Calculated properties

[HSE06+D3] Zr₄N₄BrClI₂ (Fmm2): V/N = 22.9 Å³ per atom
[DFT (r2SCAN)] TiCoNi₂Al₂ (Cmmm): V/N = 12.1 Å³ per atom
[DFT (r2SCAN)] SrCu₂Sn₂ (P1̄): V/N = 22.4 Å³ per atom
[PET-OMAD-S+D3(BJ) (machine-learned potential)] WMoS₂Te₂ (P2/m): V/N = 19.5 Å³ per atom